According to DFT-PBEsol, the (110) surface plane of zirconium lead oxide (ZrPbO4) (No. 109) (slab thickness = 4.9 Å) has a calculated smallest direct gap of 1.289 eV.

At the DFT-PBEsol level, intermetallic Ti2Ga5 (No. 127) shows a density of states within about 0.4 eV of the Fermi level of 0.554 states/eV per atom.